First-principles data

## In2SnTeO8 (Cmmm), pressurized to 6 GPa
HSE06 results
longest distance from Sn to its first shell of neighbours: 2.127 Å
change in volume: -3.140 %

## tin lead germanide (SnPbGe2) (Pmc21), +0.8% equibiaxial strain in (001)
r2SCAN results
longest distance from Sn to its first shell of neighbours: 2.681 Å
strain normal to the (001) plane: -0.300 %